{"formula": "TaZrC2", "sg": "R-3m, rhombohedral", "xc": "LAK", "calculated band gap [eV]": 0.00}
{"formula": "zinc-blende AlAs", "sg": "F-43m, cubic", "case": "under biaxial strain of +1.5% in the (110) plane, other dimensions fixed", "xc": "DFT (PBE)", "calculated smallest direct gap [eV]": 1.463, "measured": "unstrained AlAs (zincblende, F-43m): smallest direct gap 3.03 eV (300 K, excitonic gap, high impurity content, photoluminescence)"}